potassium selenide KSe8 (I-4m2) / MS-B86bl / ΔEf: -0.08 eV atom⁻¹